Calculated properties

crystal; case; functional; remark; result
a free-standing (112) film of 8 cation layers cut from tetragonal (P42/nmc) Hf0.5Zr0.5O2; indexed on a 3.6 × 3.6 × 5.2 Å cell, Hf and Zr in alternate planes, with 1 HCl taken up on each face per 37 Å² cell; r²SCAN+rVV10; "not checked against measurements; it may have no barrier to the lower form; only metastable"; "surface energy γ (mean of both faces, relative to the crystal and free HCl at 0 K) 0.79 J m-2; relative energy (references: bulk monoclinic P21/c and free HCl, 0 K) 321.8 meV per cation; excess energy over the most stable geometry identified for the same slab 69 meV per cation"
antipolar Pbca HfO₂ (010) slab in vacuum (6 cation layers); 2 adsorbed HF per face per 50 Å² surface unit cell, indices based on a 10.0 × 5.2 × 5.0 Å unit cell; PBEsol on r²SCAN+rVV10 geometries; not checked against measurements; "surface energy γ (mean of both faces, relative to the crystal and free HF at 0 K) 0.16 J m-2; relative energy (references: bulk monoclinic P21/c and free HF, 0 K) 84.4 meV per cation; E_rel of the parent crystal (reference: bulk monoclinic P21/c) 42.3 meV per cation"